First-principles data

When Sr5Ti2N6 [#15] is calculated with r2SCAN, the electron mass (along b) is 0.47 m_e, the electron mass (along a) is 0.65 m_e and the electron mass (normal to the ab plane) is 1.0 m_e.

When C14H8Cl2O2 [P2/c] is calculated with r²SCAN+rVV10 shifted to the HSE06 gap, the refractive index at 589 nm (along b) is 1.68, the refractive index at 589 nm (at 37° from a) is 1.87 and the refractive index at 589 nm (at 25° from c) is 2.18.

We ran r2SCAN on Ba2Ni2Ge2N [C2/m] and found that its quadrupole coupling size (Ni) is 8.84 MHz, its highest NQR line (Ni) is 4.57 MHz, its field gradient Vzz (Ge) is 5.10 ×10²¹ V/m², its field gradient's asymmetry (Ge) is 0.09, its quadrupole coupling size (Ge) is 24.1 MHz and its highest NQR line (Ge) is 4.02 MHz.

We ran r2SCAN on YRu2B2 [#139] and found that its nearest neighbours (Ru–B) is 2.10 Å and its nearest neighbours (Y–B) is 2.97 Å.

We ran r²SCAN+rVV10 on Ta3Te2 [#139] and found that its permittivity at 633 nm (ε1) is 3.7 and its permittivity at 633 nm (ε2) is 17.

We ran r²SCAN+rVV10 shifted to the HSE06 gap on SnSbAsSe [R3m] and found that its theoretical onset above band gap is 0.68 eV, its onset of direct absorption at 10 per μm is 2.57 eV, its direct absorption at 589 nm is 1.9 per μm and its efficiency of an ideal solar cell 0.5 μm thick by direct absorption is 13.2 %.

We ran r2SCAN on PtSi3As2 [P1] and found that its bulk modulus is 117 GPa.

We ran r²SCAN+rVV10 on Rb2Ag2PaSe4 [C2/m] and found that its electron density of states mass is 5.3 m_e, its effective density of conduction states at 300 K is 3.1e+20 per cm³, its distance to the next conduction band of its spin is 0.11 eV, its hole density of states mass is 21 m_e, its effective density of valence states at 300 K is 2.4e+21 per cm³ and its distance to the next valence band of its spin is 0.80 eV.

When HfNiGa [#190] is calculated with r2SCAN, the absorption of a small sphere in water (400 to 700 nm) is 11 μm²/μm³ and the absorption of a small sphere in water (700 to 1350 nm) is 3.5 μm²/μm³.

When Cs3USe4 [#13] is calculated with r²SCAN+rVV10, the volume is 38 Å³ per atom.

When Sr2Pd4Zn3In [#115] is calculated with r2SCAN, the unscreened plasma energy of free electrons is 4.51 eV, the least unscreened plasma energy over polarisations is 3.93 eV, the lowest plasmon is 9.86 eV, the plasmonic quality −ε1/ε2 at 633 nm is 0.99, the sunlight absorbed by an opaque piece is 30 % and the daylight through a 10 nm film is 38 %.

When NdNiGa [#62] is calculated with r2SCAN, the plasma frequency is 2.72 eV, the rms Fermi velocity is 2.96 ×10⁵ m/s, the resistivity times mean free path is 21.3 ×10⁻¹⁶ Ω m², the lowest plasma frequency is 2.66 eV, the highest plasma frequency is 2.79 eV and the resistivity times mean free path along best axis is 20.4 ×10⁻¹⁶ Ω m².